Relaxed structures from a DFT study of N on O's site near the interface of amorphous HfO2 on amorphous In3GaZn2O8

They can include metastable forms and reference structures, such as a clean host or a free molecule. Learned potentials proposed many of the starting structures, and made any amorphous part.

A periodic cell (Ga10Hf40In30NO159Zn20, charge -1), relaxed in HSE06:
260
Lattice="11 0 0 0 11 0 0 0 26.6804" pbc="T T T"
O 4.335 5.779 0.321
In 1.712 9.241 0.264
O 5.038 0.033 0.525
O 3.472 8.286 0.709
Ga 0.826 4.076 0.753
O 10.498 5.392 0.919
In 9.636 1.825 0.963
Zn 5.069 1.889 1.108
O 0.403 7.782 1.113
O 7.029 5.311 1.429
Zn 6.898 7.399 1.421
O 7.425 9.677 1.465
O 8.851 7.358 1.561
In 9.601 9.4 1.798
In 1.894 0.944 1.926
O 0.593 2.588 1.909
In 4.844 9.521 1.95
O 0.688 10.215 1.89
O 1.933 5.067 1.963
In 3.654 6.526 2.1
Zn 7.215 0.419 2.309
O 3.552 2.157 2.421
In 8.891 5.277 2.361
Ga 0.726 6.462 2.401
O 9.228 0.414 2.487
O 6.443 2.292 2.522
Zn 5.941 4.136 2.452
O 5.369 7.628 2.746
O 9.165 3.214 2.784
O 3.099 10.41 2.91
O 2.112 7.369 3.25
Zn 3.016 3.817 3.274
O 4.598 5.039 3.436
O 5.755 10.711 3.532
O 10.484 5.989 3.657
In 1.511 9.258 3.693
Zn 4.196 0.845 3.837
O 10.237 9.106 3.882
Zn 7.755 2.445 4.004
In 10.986 3.356 4.019
O 7.886 5.623 4.247
O 0.627 1.291 4.314
In 9.911 0.12 4.545
In 5.752 6.586 4.661
In 9.216 7.394 4.686
O 1.837 4.001 4.752
O 7.257 8.109 4.822
O 7.984 0.691 4.959
In 6.605 9.942 5.311
O 3.43 1.335 5.476
O 3.814 6.908 5.65
O 7.067 3.092 5.72
O 9.795 3.69 5.66
O 1.814 9.27 5.731
Ga 8.077 4.66 5.874
In 2.59 5.267 6.221
In 1.492 1.155 6.263
O 4.694 9.721 6.275
O 6.303 5.529 6.353
O 10.63 0.027 6.539
Ga 3.328 8.463 6.505
O 9.873 7.937 6.554
Ga 4.209 0.41 6.881
Zn 5.499 3.592 6.882
In 7.583 1.398 7.029
Zn 0.31 9.16 6.991
O 7.412 10.321 7.172
O 5.515 1.565 7.389
O 3.826 4.266 7.487
O 8.799 5.34 7.451
O 1.009 5.534 7.466
In 10.558 3.993 7.688
O 2.691 0.296 7.878
O 0.832 2.276 7.918
Ga 9.13 7.072 7.961
O 9.034 2.312 8.131
Zn 6.367 6.066 8.176
O 2.822 8.098 8.236
In 10.284 0.552 8.576
O 7.516 7.579 8.741
O 6.332 4.068 8.792
O 0.509 9.754 8.858
Zn 1.462 6.723 8.98
In 7.026 9.726 9.11
O 10.407 7.05 9.285
Zn 5.358 1.282 9.417
Zn 2.074 1.943 9.399
In 4.303 4.466 9.537
In 2.634 9.798 9.508
O 7.207 0.909 9.588
O 4.862 10.342 9.584
O 9.078 10.009 9.74
In 8.016 3.437 9.794
O 10.084 4.305 9.767
O 5.26 6.408 9.825
O 3.966 2.464 9.89
O 2.658 5.641 10.245
Ga 10.523 8.805 10.268
O 10.499 1.144 10.5
O 1.351 8.008 10.703
O 2.344 0.446 10.753
Ga 9.809 5.928 10.795
In 7.006 7.078 10.984
In 3.763 7.189 11.108
O 6.582 9.072 11.133
In 8.503 0.603 11.227
O 1.608 2.957 11.207
O 8.019 5.323 11.153
O 9.178 7.688 11.338
Ga 5.105 10.121 11.537
In 10.547 2.996 11.556
O 3.527 9.124 11.648
N 8.456 2.657 11.7
Zn 0.774 0.369 11.845
In 3.555 1.926 11.933
O 4.021 4.064 12.133
In 2.005 4.783 12.1
O 10.847 9.668 12.101
O 5.407 0.87 12.208
O 10.891 5.285 12.189
O 5.381 6.761 12.538
In 1.355 8.319 12.788
Zn 8.043 4.075 12.901
O 8.048 10.648 13.01
In 9.145 8.798 13.098
O 10.869 1.483 13.178
O 2.589 6.583 13.204
Ga 4.957 5.115 13.274
O 2.65 1.025 13.594
O 5.216 9.866 13.697
O 6.393 4.162 13.824
O 10.718 7.517 13.897
O 1.237 3.951 13.971
Zn 5.876 8.053 13.968
O 7.733 7.751 14.104
Hf 6.393 0.412 14.176
Zn 3.388 10.371 14.336
O 9.176 4.636 14.431
Hf 10.969 5.595 14.367
Zn 9.812 0.743 14.685
Hf 1.203 2.055 14.676
O 2.241 8.777 14.689
O 4.313 5.303 15.024
O 5.24 1.934 15.094
O 8.101 0.473 15.372
Hf 3.14 6.993 15.351
O 0.507 10.968 15.428
Zn 8.285 6.696 15.551
O 10.452 2.463 15.662
O 4.903 7.98 15.675
Hf 5.831 3.906 15.769
O 1.487 5.927 15.838
O 2.478 2.381 16.239
O 5.908 10.782 16.196
O 10.012 5.963 16.275
O 3.15 10.723 16.304
O 7.496 2.819 16.395
Hf 9.265 3.88 16.431
O 6.953 5.457 16.404
Hf 1.394 9.746 16.668
Hf 4.364 1.227 16.836
O 7.651 7.941 17.067
Hf 5.825 8.941 17.193
Hf 7.79 0.92 17.299
O 2.52 7.826 17.303
O 4.675 3.401 17.35
O 10.817 8.301 17.389
O 0.145 4.119 17.61
Hf 0.647 6.422 17.647
O 9.475 10.69 17.665
Hf 2.025 3.318 17.913
O 8.639 4.657 18.228
O 5.954 1.279 18.328
O 9.255 2.077 18.253
Hf 9.051 8.814 18.334
Hf 7.086 6.03 18.356
O 5.323 7.397 18.435
O 4.509 9.893 18.535
O 7.232 10.027 18.53
O 1.302 10.678 18.483
O 3.375 1.897 18.684
O 2.188 5.185 18.722
O 0.907 2.138 19.13
Hf 10.493 0.57 19.224
O 5.987 4.818 19.345
Hf 5.249 3.001 19.443
Hf 10.054 3.68 19.432
Hf 3.617 8.146 19.364
O 10.692 5.884 19.517
O 8.36 7.198 19.502
O 1.503 7.728 19.763
O 10.024 9.499 19.998
Hf 5.907 10.7 20.029
Hf 2.506 0.679 20.081
O 6.829 2.45 20.522
Hf 1.535 5.788 20.635
O 4.524 1.04 20.728
O 9.841 1.945 20.708
O 8.727 4.504 20.744
O 3.631 6.575 20.656
O 2.728 9.716 20.739
O 5.09 9.042 20.92
O 0.65 0.194 21.004
O 0.495 3.998 21.037
Hf 9.309 6.349 21.137
O 4.301 3.694 21.151
Hf 0.715 9.086 21.188
O 7.332 10.652 21.39
O 2.31 1.929 21.715
O 0.109 6.988 21.893
Hf 7.487 3.499 22.001
Hf 0.331 2.154 22.07
O 8.051 7.615 22.103
Hf 4.394 5.498 22.22
O 6.412 5.219 22.392
O 2.264 5.644 22.535
Hf 4.158 2.153 22.648
Hf 3.911 9.146 22.586
Hf 8.216 9.529 22.663
O 1.969 8.569 22.822
O 10.23 9.411 22.799
O 4.206 0.043 23.121
O 8.857 5.366 23.084
O 6.194 2.368 23.266
O 8.89 2.623 23.284
O 4.798 7.376 23.274
O 4.04 4.057 23.634
O 0.604 0.683 23.722
O 0.422 3.253 23.816
Hf 7.268 6.593 23.8
Hf 1.35 6.876 23.817
O 7.285 8.653 24.264
O 8.62 10.917 24.251
O 3.211 1.835 24.562
Hf 9.718 4.219 24.551
Hf 7.539 1.709 24.675
Hf 10.517 10.257 24.688
O 3.755 9.211 24.845
O 6.139 0.201 24.942
O 10.937 5.918 24.909
O 5.762 5.812 25.004
O 2.811 6.315 25.042
O 0.592 8.516 25.238
Hf 4.129 0.126 25.262
Hf 1.169 1.91 25.258
O 8.037 3.516 25.486
O 8.417 6.257 25.483
Hf 3.848 4.344 25.599
Hf 4.492 7.401 25.583
Hf 7.302 9.901 26.073
O 10.847 0.582 26.191
O 10.591 3.128 26.208
O 9.303 9.158 26.215
O 2.158 3.522 26.276
Zn 6.757 4.693 26.307
O 5.266 3.196 26.403
Hf 10.026 7.116 26.363
O 2.375 0.296 26.5
O 7.956 0.973 26.629
O 6.045 8.313 26.553

A periodic cell (Ga10Hf40In30O160Zn20), relaxed in r2SCAN:
260
Lattice="11 0 0 0 11 0 0 0 26.6804" pbc="T T T"
O 4.367 5.709 0.316
In 1.734 9.224 0.251
O 5.091 10.955 0.456
Ga 0.827 4.055 0.713
O 3.487 8.23 0.705
In 9.619 1.809 0.918
O 10.492 5.358 0.877
Zn 5.086 1.821 1.04
O 0.43 7.731 1.096
O 7.003 5.264 1.41
Zn 6.91 7.359 1.397
O 7.412 9.642 1.459
O 8.858 7.313 1.554
In 9.618 9.36 1.771
O 0.569 2.579 1.866
O 1.95 5.021 1.945
In 4.87 9.479 1.935
O 0.703 10.169 1.876
In 1.865 0.925 1.971
In 3.671 6.479 2.098
Zn 7.239 0.37 2.332
In 8.882 5.233 2.318
O 9.249 0.376 2.432
O 3.576 2.123 2.365
Zn 5.906 4.079 2.428
Ga 0.747 6.418 2.392
O 6.418 2.231 2.47
O 9.144 3.173 2.75
O 5.407 7.578 2.734
O 3.133 10.381 2.907
Zn 3.017 3.756 3.239
O 2.127 7.291 3.307
O 4.597 4.987 3.471
O 5.771 10.663 3.535
O 10.524 5.844 3.644
In 1.555 9.216 3.704
Zn 4.247 0.847 3.79
Zn 7.733 2.442 3.918
O 10.281 9.047 3.874
In 10.979 3.377 3.967
O 0.702 1.267 4.227
O 7.909 5.572 4.254
In 9.97 0.097 4.471
In 5.813 6.531 4.63
In 9.266 7.341 4.653
O 1.869 3.862 4.768
O 8.011 0.665 4.857
O 7.302 8.041 4.909
In 6.627 9.893 5.302
O 3.531 1.325 5.466
O 7.054 3.096 5.647
O 9.804 3.644 5.701
O 3.921 6.909 5.694
O 1.879 9.285 5.778
Ga 8.123 4.625 5.886
In 2.659 5.252 6.09
In 1.561 1.186 6.185
O 6.377 5.483 6.407
O 4.781 9.678 6.441
O 10.675 0.05 6.515
O 9.994 7.814 6.548
Ga 3.375 8.449 6.54
In 7.675 1.4 6.827
Zn 5.489 3.586 6.817
Ga 4.279 0.413 6.885
Zn 0.301 9.18 6.932
O 7.477 10.339 7.166
O 1.019 5.537 7.318
O 5.617 1.542 7.376
O 3.833 4.258 7.462
In 10.685 3.97 7.644
O 8.819 5.191 7.639
O 2.758 0.357 7.903
O 0.84 2.237 7.94
Zn 6.306 6.324 8.046
Ga 9.27 6.982 7.967
O 8.929 2.229 8.228
O 2.86 8.078 8.299
In 10.349 0.623 8.552
O 7.666 7.553 8.695
Zn 1.51 6.682 8.777
O 6.233 3.746 8.888
O 0.457 9.72 8.883
In 7.058 9.565 9.024
Zn 5.653 1.856 9.318
O 10.59 7.125 9.339
Zn 2.085 2.024 9.431
In 8.172 3.793 9.52
In 4.273 4.519 9.523
In 2.503 9.932 9.473
O 9.015 10.145 9.626
O 5.437 6.37 9.746
O 3.949 2.482 9.898
O 10.226 4.342 9.87
O 6.614 0.418 10.058
O 2.688 5.811 10.125
O 4.519 9.587 10.123
Ga 10.307 8.909 10.21
O 10.425 1.201 10.551
In 3.913 7.562 10.57
O 2.308 0.52 10.813
Ga 9.879 6.012 10.821
In 8.454 0.595 11.15
O 8.061 5.316 11.102
O 2.12 8.454 11.08
O 1.578 3.058 11.19
In 6.99 7.054 11.231
O 6.81 9.08 11.177
O 9.144 7.725 11.282
O 8.303 2.67 11.368
Ga 5.532 10.438 11.456
In 10.518 3.03 11.671
Zn 0.728 0.364 11.869
In 3.547 1.997 11.949
O 4.023 4.164 12.042
In 2.049 4.938 11.966
O 10.785 9.634 11.951
O 0.137 5.789 12.119
O 5.484 1.131 12.358
O 5.065 6.939 12.412
Zn 7.646 3.929 12.628
In 1.239 8.324 12.915
O 8.017 10.757 13.005
In 9.043 8.857 13.087
O 10.819 1.503 13.184
Ga 4.777 5.294 13.251
O 9.683 4.269 13.385
O 2.262 6.519 13.516
O 5.114 9.94 13.457
O 2.639 1.028 13.582
O 6.302 4.456 13.767
O 7.534 7.587 13.76
O 1.317 3.972 13.899
Zn 5.709 8.151 13.877
O 10.566 7.688 14.027
Hf 6.339 0.478 14.218
O 8.795 3.467 14.278
Hf 0.107 5.698 14.268
Zn 3.369 10.403 14.355
Hf 1.249 2.136 14.63
O 2.24 8.817 14.747
Zn 9.8 0.82 14.755
O 4.196 5.32 15.03
O 5.215 2.001 15.068
O 0.425 10.878 15.346
O 8.064 0.52 15.399
Zn 8.029 6.693 15.383
Hf 3.068 6.991 15.426
O 9.638 5.618 15.641
O 4.856 8.028 15.611
Hf 5.769 3.957 15.742
O 10.647 2.405 15.814
O 1.345 6.004 15.965
O 5.78 10.755 16.09
O 2.526 2.449 16.187
O 3.067 10.783 16.297
O 7.408 2.849 16.428
Hf 9.27 3.752 16.403
O 6.768 5.549 16.399
Hf 1.328 9.77 16.632
Hf 4.306 1.269 16.813
O 7.657 7.996 16.915
Hf 5.797 8.941 17.159
Hf 7.755 0.95 17.328
O 4.659 3.457 17.341
O 2.546 7.824 17.372
O 10.777 8.223 17.36
O 0.13 4.258 17.603
O 9.46 10.709 17.647
Hf 1.969 3.347 17.872
Hf 0.806 6.52 17.866
O 8.649 4.724 18.12
O 9.222 2.129 18.197
O 5.894 1.276 18.276
Hf 7.069 6.018 18.345
Hf 9.022 8.809 18.282
O 5.327 7.404 18.408
O 4.49 9.897 18.503
O 7.199 10.042 18.468
O 1.259 10.702 18.45
O 3.324 1.911 18.646
O 2.241 5.149 18.798
O 0.843 2.179 19.071
Hf 10.468 0.582 19.204
Hf 5.209 3.016 19.419
Hf 10.042 3.727 19.404
O 5.994 4.819 19.371
Hf 3.637 8.152 19.38
O 8.341 7.222 19.451
O 10.684 5.893 19.553
O 1.49 7.672 19.715
O 10.024 9.47 19.949
Hf 5.887 10.715 20.005
Hf 2.483 0.677 20.06
O 6.814 2.407 20.443
O 4.493 1.041 20.691
O 9.798 1.964 20.665
O 8.673 4.534 20.67
Hf 1.535 5.742 20.723
O 3.628 6.603 20.703
O 2.696 9.704 20.697
O 5.081 9.048 20.89
O 0.613 0.19 20.977
O 0.462 3.99 21.041
O 4.273 3.693 21.125
Hf 9.29 6.363 21.138
Hf 0.686 9.077 21.177
O 7.336 10.652 21.339
O 2.273 1.926 21.683
Hf 7.49 3.451 21.934
O 0.114 6.973 21.895
Hf 0.28 2.127 22.07
O 8.007 7.616 22.061
Hf 4.424 5.482 22.229
O 6.43 5.176 22.371
Hf 4.133 2.138 22.626
O 2.272 5.613 22.581
Hf 3.905 9.112 22.577
Hf 8.199 9.528 22.638
O 1.963 8.556 22.797
O 10.219 9.391 22.758
O 8.886 5.381 23.044
O 4.179 0.015 23.076
O 6.188 2.335 23.187
O 8.91 2.604 23.216
O 4.828 7.356 23.263
O 4.05 4.031 23.616
O 0.589 0.658 23.694
O 0.44 3.238 23.787
Hf 7.267 6.58 23.788
Hf 1.355 6.874 23.848
O 7.282 8.644 24.243
O 8.624 10.919 24.206
O 3.204 1.814 24.521
Hf 9.729 4.196 24.509
Hf 7.522 1.688 24.631
Hf 10.501 10.231 24.675
O 3.755 9.174 24.828
O 6.131 0.175 24.867
O 10.938 5.889 24.892
O 5.764 5.77 24.974
O 2.809 6.297 25.06
Hf 4.123 0.099 25.227
Hf 1.172 1.872 25.244
O 0.585 8.488 25.219
O 8.032 3.503 25.421
O 8.41 6.242 25.464
Hf 3.865 4.29 25.588
Hf 4.503 7.36 25.582
Hf 7.269 9.894 26.065
O 10.848 0.54 26.173
O 10.587 3.098 26.154
O 2.164 3.491 26.247
O 9.281 9.132 26.19
O 5.297 3.106 26.312
Zn 6.761 4.656 26.285
Hf 10.029 7.09 26.342
O 2.39 0.284 26.473
O 6.062 8.26 26.529
O 7.933 0.952 26.578
